Compound; Method; Remark; Result
2D heterostructure WSe2/MoSeS; HSE06 with r2SCAN's spin-orbit shift; -; "calculated band gap of MoSeS 1.938 eV; calculated band gap of WSe2 1.720 eV"
2D heterostructure SiH/PdSe2; HSE06 with r2SCAN's spin-orbit shift; -; "calculated band gap of PdSe2 2.252 eV; calculated band gap of SiH 2.907 eV"
2D heterostructure WTeSe/PdSe2; HSE06 with r2SCAN's spin-orbit shift; -; "calculated band gap of PdSe2 2.252 eV; calculated band gap of WTeSe 1.493 eV"
2D heterostructure WTeS/MgPSe3; HSE06 with r2SCAN's spin-orbit shift; -; "calculated band gap of MgPSe3 3.039 eV; calculated band gap of WTeS 1.649 eV"
HfSeS on PtSSe; HSE06 with r2SCAN's spin-orbit shift; -; "calculated band gap of PtSSe 2.111 eV; calculated band gap of HfSeS 1.411 eV"
2D heterostructure SnSe2/HfSSe; HSE06 with r2SCAN's spin-orbit shift; -; "calculated band gap of HfSSe 1.411 eV; calculated band gap of SnSe2 1.452 eV"
2D heterostructure Mo0.75W0.25S2/SiH; HSE06 with r2SCAN's spin-orbit shift; -; "calculated band gap of SiH 2.907 eV; calculated band gap of Mo0.75W0.25S2 2.064 eV"
2D heterostructure PdSe2/WSeS; HSE06 with r2SCAN's spin-orbit shift; -; "calculated band gap of WSeS 1.904 eV; calculated band gap of PdSe2 2.252 eV"
2D heterostructure BiOBr/GeS; HSE06 with r2SCAN's spin-orbit shift; -; "calculated band gap of GeS 2.380 eV; calculated band gap of BiOBr 3.083 eV"
2D heterostructure GeH/PtSTe; HSE06 with r2SCAN's spin-orbit shift; -; "calculated band gap of PtSTe 1.230 eV; calculated band gap of GeH 1.952 eV"
MoTe2 on SnSe2; HSE06 with r2SCAN's spin-orbit shift; unreliable, as it has next to no gap; "calculated band gap of SnSe2 1.452 eV; calculated band gap of MoTe2 1.367 eV"
2D heterostructure WSTe/SnSe2; HSE06 with r2SCAN's spin-orbit shift; unreliable, as it has next to no gap; "calculated band gap of SnSe2 1.452 eV; calculated band gap of WSTe 1.649 eV"
2D heterostructure WS2/MgPSe3; HSE06 with r2SCAN's spin-orbit shift; -; "calculated band gap of MgPSe3 3.039 eV; calculated band gap of WS2 2.044 eV"
2D heterostructure ZrSe3/PtTe2; HSE06 with r2SCAN's spin-orbit shift; unreliable, as it has next to no gap; "calculated band gap of PtTe2 0.646 eV; calculated band gap of ZrSe3 1.222 eV"
2D heterostructure PtSe2/Mo0.25W0.75S2; HSE06 with r2SCAN's spin-orbit shift; -; "calculated band gap of Mo0.25W0.75S2 2.048 eV; calculated band gap of PtSe2 1.741 eV"
Mo0.5W0.5Se2 on HfSe2; HSE06 with r2SCAN's spin-orbit shift; -; "calculated band gap of HfSe2 1.132 eV; calculated band gap of Mo0.5W0.5Se2 1.759 eV"